Within rev-vdW-DF2, the band of the Si-O stretch of OH bonded to Si (the higher in wavenumber of 2 such; one mode per cell) at the reacting site after the step O-SiMe3* + SiH2(NEt2)2 → O-SiH2(NEt2)* + SiMe3(NEt2) (earlier: SiMe3(NMe2) binds at O-H and loses NMe2 as HNMe2) on α-cristobalite SiO2(101) with a single-silanol density of 4.9 nm⁻² (in-plane cell area of 1.6 nm²) (remark: the product may have lower forms) is found to have an average length of the stretching bonds of 1.627 Å. Within rev-vdW-DF2//r²SCAN+rVV10, the etch step (*Si)(*SiH)2Si• + BCl3(g) → (*Si)(*SiH)2SiCl + BCl2(g) (the dangling bond taking Cl from BCl3) on (110) surface of silicon with every outermost atom terminated by a single hydrogen atom (simulation cell of 1.25 nm²) (remark: r2SCAN+rVV10 missed its lab check on barriers; semilocal DFT tends to lower or remove radicals' barriers) is found to have an E_act (adsorbed reactants → TS) of 0.96 eV, a saddle-point energy relative to the separated-reactant asymptote of 0.64 eV, a backward barrier from the surface-bound products of 0.04 eV and a max(E_later − E_earlier) over all pairs of states on the reaction pathway, desorption included of 1.18 eV. Within ωB97M-V/SMD//B3LYP-D4, Si–N bond cleavage in Si(NH2)3-N(SiH3)2 (a silicon nitride cluster model) by OH⁻ with N(CH3)4⁺ in aqueous solution (explicit solvation by 3 extra waters, 1 molar etchant in preassociated form, associative channel) (remark: this method missed its lab check; no saddle was found, so a constrained structure stands in for it) is found to have a Gibbs energy at 25 °C of the second transition state, where the silicon–nitrogen bond breaks, referenced to infinitely separated reactants of 51.3 kJ/mol. A Li interstitial defect adjacent to Hf-site In (Li_i–In_Hf) in monoclinic hafnium oxide (#14) (charge +1, spin 1/2, about C1 symmetry, nucleus: Hf with 7 O at 2.07 to 2.19 Å, 2.16 Å from the atom with the most spin) was studied in hybrid DFT (HSE06) (remark: the isotropic part lacks core polarization), where its ¹⁷⁷Hf A-tensor eigenvalue of smallest magnitude equals -19.1 MHz, its intermediate-magnitude principal value of the ¹⁷⁷Hf hyperfine tensor equals -20.7 MHz and its principal component of A(¹⁷⁷Hf) with the largest absolute value equals -22.2 MHz. Within DFT (r2SCAN), a N-site vacancy adjacent to N-site As (V_N–As_N) in GaN (gallium nitride) (total magnetic moment 0 μB for q = +3 and 1 μB for q = +2, metastable configuration at q = +2) (remark: one charge is never the lowest (negative U); one charge would lose its carrier to a band; this method missed its lab check) is found to have a (2+/3+) charge transition level above the VBM of -0.05 eV and a (2+/3+) charge transition level below the CBM of 2.42 eV. Within RPBE//rev-vdW-DF2, the reaction SiH3CH3* → CH3* + SiH3* on Si-terminated NiSi2(111) precovered with 5.2 CH2CHCH2 per nm² (1.15 nm² cell) (remark: the surface itself rearranges; the layer has a lower arrangement that the search missed; the barrier may be too high, as the path starts above the reactants' lowest state; the layer rearranges into a higher form than its reference, and a lower one may exist; the search may have missed a lower arrangement of the layer) is found to have a reverse reaction barrier with respect to separately adsorbed products of 3.17 eV. the reaction Ru(dmbd)(CO)3* → Ru(CO)3* + dmbd* on Al/Ru-terminated RuAl(110) (dmbd: 2,3-dimethylbutadiene) was studied in harmonic transition-state theory on rev-vdW-DF2 (remark: this method missed its lab check on barriers; only an estimate, as no saddle converged), where its decadic logarithm of the forward rate coefficient in s⁻¹ at 200 °C equals 0.7, its decadic logarithm of the forward rate coefficient in s⁻¹ at 300 °C equals 3.1, its decadic logarithm of the forward rate coefficient in s⁻¹ at 400 °C equals 4.7, its log10 of the reverse rate constant in s⁻¹ at 300 °C, per site at unit coverages equals -8.1 and its log10 of the reactive sticking probability at 300 °C equals 0.0. Mo(N(CH3)2)3 adsorbed on the (321) face of molybdenum precovered with 7.2 carbon atoms per square nanometre (in-plane cell area 1.67 nm²) was studied in RPBE//rev-vdW-DF2 (remark: the same calculation in rev-vdW-DF2 missed its lab check on clean surfaces; the surface itself rearranges), where its energy of formation from Mo(s), CH4(g), NH3(g) and H2(g) equals 5.89 eV and its shift in adsorption energy vs. the clean surface (positive if weaker) equals -0.63 eV. A Ta interstitial defect (Ta_i) in α-alumina (M_tot = 1 μ_B at q = +2, M_tot = 2 μ_B at q = +1) was studied in HISS (remark: one charge is never the lowest (negative U); such values missed their lab check), where its emission FWHM at 0 K for electron capture in charge state +2 equals 0.64 eV and its photoluminescence linewidth at 0 K for recombination of a valence-band hole with the defect in charge state +1 equals 0.65 eV. Within DFT (r2SCAN), an O atom (bonded to 1 In and 3 Ga; 3.63 Å from the defect) at an O vacancy holding two H (charge 0; as two H on metals; the missing O was bonded to 2 In and 2 Ga; nearest metals Ga at 1.6 Å, Ga at 1.9 Å, In at 2.9 Å, In at 3.4 Å and In at 3.5 Å) in a-In–Ga–Zn–O with cation ratio In:Ga:Zn = 3:2:1 (remark: such values missed their lab check; a learned potential made the glass; includes a lasting rearrangement of the glass) is found to have an electric quadrupole coupling constant C_Q of the O-17 nucleus of 1.91 MHz and a η (EFG) of 0.78. the gas-phase protolysis RhF6 + HCOOH → Rh(HCOO)F5 + HF was studied in transition-state theory with Eckart tunneling on r²SCAN-D4//ωB97X-D3(BJ) (remark: the same calculation in ωB97M-V missed its lab check on rates; another path may be far faster), where its log10 of the high-pressure-limit rate constant (cm³ molecule⁻¹ s⁻¹) at 100 °C equals -34.1, its log10 of the high-pressure-limit rate constant (cm³ molecule⁻¹ s⁻¹) at 200 °C equals -29.6, its log10 of the high-pressure-limit rate constant (cm³ molecule⁻¹ s⁻¹) at 300 °C equals -26.6 and its log10 of the high-pressure-limit rate constant (cm³ molecule⁻¹ s⁻¹) at 400 °C equals -24.5. In-site Pd (Pd_In) in bixbyite indium oxide (charge 0, spin 1/2, on the In site with 6 O at a mean 2.18 Å, about Ci symmetry, nucleus: O with 3 In at 2.11 to 2.18 Å and 1 Pd at 2.27 Å, 2.27 Å from the atom with the most spin, mean of 2 alike) was studied in hybrid DFT (HSE06), where its site-projected net spin of p character (PAW sphere) equals 0.112 electrons. the elementary step *CH2CHNH2 → *CHCHNH2 + *H on the Ni/Si-terminated (010) facet of NiSi in the cell setting with b < a < c was studied in rev-vdW-DF2 (remark: not checked against measurements), where its ΔE_rxn (species adsorbed separately) equals 0.60 eV. Within DD-PBE0 + transition-state theory with r²SCAN prefactors, interstitial chlorine in amorphous indium gallium zinc oxide (In:Ga:Zn = 5:1:6) (average over sites) (remark: a learned potential made the glass; not checked against measurements; a lower hop is often missed; one hop doesn't show how mobile it is) is found to have a log10 of the lowest-barrier hop rate per second, charge -1, Cl moving to another site, at 100 °C of -8.4, a log10 of the lowest-barrier hop rate per second, charge -1, Cl moving to another site, at 250 °C of -2.2 and a log10 of the lowest-barrier hop rate per second, charge -1, Cl moving to another site, at 400 °C of 1.2. A B-site vacancy adjacent to B-site Be (V_B–Be_B) in c-boron arsenide (lowest-energy configuration for each charge state) was studied in DD-r²SCAN (remark: the spin is unsure; not checked against measurements), where its algebraically smallest eigenvalue of Pij, the elastic dipole tensor, in the 0 charge state (positive if the crystal expands) equals -7.5 eV, its second-largest principal component of the elastic dipole tensor for charge state 0 (positive if the defect expands the lattice) equals 4.3 eV and its P1 in the 0 charge state (elastic dipole principal values ordered P1 ≥ P2 ≥ P3, positive for dilatation of the crystal) equals 13.5 eV. a Ge dangling bond (backed by two Ge and one Si) with added OH near the interface of SiO2 on relaxed Si0.25Ge0.75(001) (0.5 Å from interface 2 on the Si0.25Ge0.75 side) was studied in DFT (r2SCAN) (remark: one site in one model; this method missed its lab check), where its O–H bond length in charge state 0 equals 0.964 Å, its ωe of the O-H stretch, charge state 0 equals 3778 cm^-1, its anharmonic O-H stretch vibration wavenumber, q = 0 equals 3608 cm^-1, its harmonic O-D stretch wavenumber at charge state 0 equals 2751 cm^-1 and its anharmonic O-D stretch wavenumber at charge state 0 equals 2660 cm^-1.